| Crystal | Space group | System | Theory | Remark | Result |
|---|---|---|---|---|---|
| PdRhSe3 | R-3 | neutral Rh vacancy defect (Vac_Rh), 30-atom cell | DFT (r2SCAN) | - | mean radial displacement of the defect's first coordination shell (positive outward) -0.046 angstrom; largest host-atom relaxation distance 0.195 angstrom |
| Ag3InSe4Ti | P-43m | neutral Ag-on-Ti antisite defect (Ag_Ti), 36-atom cell | DFT (r2SCAN) | - | mean radial displacement of the defect's first coordination shell (positive outward) 0.269 angstrom; largest host-atom relaxation distance 0.269 angstrom |
| PtS10Sn4 | P-3m1 | neutral Pt-on-Sn antisite defect (Pt_Sn) (site 2 of 2), 45-atom cell | r²SCAN+D3(BJ) | - | mean radial displacement of the defect's first coordination shell (positive outward) -0.171 angstrom; largest host-atom relaxation distance 0.171 angstrom |
| Nb2FePtSn2 | I-42d | neutral Nb-on-Fe antisite, 24-atom cell | DFT (r2SCAN) | - | mean radial displacement of the defect's first coordination shell (positive outward) 0.106 angstrom; largest host-atom relaxation distance 0.135 angstrom |
| Fe2Pt9Sc | P4/mmm | neutral Pt vacancy defect (Vac_Pt) (site 1 of 4), 24-atom cell | DFT (r2SCAN) | not the ground state | mean radial displacement of the defect's first coordination shell (positive outward) -0.011 angstrom; largest host-atom relaxation distance 0.024 angstrom |
| Cs2H4Mg | I4/mmm | neutral H vacancy defect (Vac_H) (6-fold site), 63-atom cell | DFT (r2SCAN) | - | mean radial displacement of the defect's first coordination shell (positive outward) 0.161 angstrom; largest host-atom relaxation distance 0.161 angstrom |
| ordered In0.8Al0.2P0.4As0.6 | Imm2 | neutral As-on-In antisite defect (As_In) (site 3 of 4), 30-atom cell | DFT (r2SCAN) | - | mean radial displacement of the defect's first coordination shell (positive outward) -0.011 angstrom; largest host-atom relaxation distance 0.043 angstrom |
| Re7Si6U4 | Im-3m | neutral Si vacancy defect (Vac_Si), 34-atom cell | DFT (r2SCAN) | - | mean radial displacement of the defect's first coordination shell (positive outward) 0.020 angstrom; largest host-atom relaxation distance 0.147 angstrom |
| CGe7 | R3m | neutral Ge vacancy defect (Vac_Ge) (site 1 of 3), under -1.6% of biaxial strain in the (111) plane, 32-atom cell | DFT (PBEsol) | doubtful: the result may have an error that comes from the set-up or the analysis | mean radial displacement of the defect's first coordination shell (positive outward) 0.279 angstrom |
| C8Si7Ti | Cm | neutral C-on-Si antisite defect (C_Si) (site 5 of 7), 64-atom cell | hybrid DFT (HSE06) | - | mean radial displacement of the defect's first coordination shell (positive outward) -0.222 angstrom; largest host-atom relaxation distance 0.224 angstrom |
| ordered Hf0.5Ti0.5SiO4 | Cm | neutral O vacancy defect (Vac_O) (site 3 of 8), 36-atom cell | DFT (r2SCAN) | doubtful: the result may have an error that comes from the set-up or the analysis | mean radial displacement of the defect's first coordination shell (positive outward) 0.191 angstrom |
| AlCaCu2 | P63/mmc | neutral Cu-on-Al antisite defect (Cu_Al), 32-atom cell | DFT (r2SCAN) | - | mean radial displacement of the defect's first coordination shell (positive outward) -0.014 angstrom; largest host-atom relaxation distance 0.030 angstrom |
| ordered PbS0.5Se0.375Te0.125 | P-1 | neutral S vacancy defect (Vac_S) (site 2 of 2), 32-atom cell | DFT (r2SCAN) | - | mean radial displacement of the defect's first coordination shell (positive outward) -0.073 angstrom; largest host-atom relaxation distance 0.163 angstrom |
| Ge3N8Zr3 | Imm2 | neutral N vacancy defect (Vac_N) (next to 3 Ge and 1 Zr), 28-atom cell | DFT (r2SCAN) | - | mean radial displacement of the defect's first coordination shell (positive outward) 0.008 angstrom; largest host-atom relaxation distance 0.137 angstrom |
| FeIK2O6 | Fm-3m | neutral Fe-on-I antisite defect (Fe_I), 40-atom cell | DFT (r2SCAN) | not the ground state | mean radial displacement of the defect's first coordination shell (positive outward) -0.005 angstrom; largest host-atom relaxation distance 0.037 angstrom |
| GeMg2O8Si2 | C2/m | neutral Ge-on-Si antisite defect (Ge_Si), 26-atom cell | hybrid DFT (HSE06) | - | mean radial displacement of the defect's first coordination shell (positive outward) 0.102 angstrom; largest host-atom relaxation distance 0.128 angstrom |